First-principles data

Compound & Symmetry & Method & Volume [Å³ per atom] \\
\hline
KTlBiF6 & Pmmm & r2SCAN & 16.4 \\
RuRhInSb4 & Cc & r²SCAN+rVV10 & 23.4 \\
WGa & C2/m & r2SCAN & 18.2 \\
YNbF6 & Pm & r2SCAN & 14.6 \\
Ta3O & R-3c & r2SCAN & 14.7 \\
Sc3MgPtP5 & P21/m & r²SCAN+rVV10 & 18.0 \\
Cu3MgGeTc3O12 & R3 & r²SCAN+U & 10.2 \\
Ti5As2 & P4/mmm & r²SCAN+rVV10 & 16.7 \\
MnTi2GeO6 & R3 & r²SCAN+U & 11.3 \\
MoCoPt2 & Cmcm & r2SCAN & 14.2 \\
NaGaSn & F-43m & r²SCAN+rVV10 & 23.7 \\
LaCuSiTe4 & Cc & r²SCAN+rVV10 & 30.4 \\